## rhombohedral Ag2O (space group R-3m), +3.6% equibiaxial strain in (0001)
GGA-PBEsol results
DOS near E_F (about ±0.2 eV): 0.643 states/eV per atom
energy relative to the unstrained structure: 8.515 meV per atom
average in-plane normal stress (+ tensile, − compressive): 2.757 GPa